Calculated properties

HSE06 run on Mn3Co2Te6 (space group R-3) (remark: doubtful: the reference from which the result counts may be unsound) finished: mixing energy relative to Co5Te6 and Mn5Te6 in the R-3 structure = -105.8 meV/atom